{"formula": "NbCr4Al3", "sg": "P4/mmm", "xc": "rVV10", "magnetic moment [Bohr magnetons per atom]": 1.05}
{"formula": "C₈H₂₈F₆N₂O₄V₂", "sg": "#2", "xc": "HSE06+D3(BJ)", "magnetic moment [Bohr magnetons per atom]": 0.04}
{"formula": "MnO₆PdPt", "sg": "#149", "xc": "rev-vdW-DF2", "magnetic moment [Bohr magnetons per atom]": 0.33}
{"formula": "CoCrF6", "sg": "R-3", "xc": "AM05", "remark": "doubtful: the run may have ended in a false, metastable or unconverged electronic or spin state", "magnetic moment [Bohr magnetons per atom]": 0.03}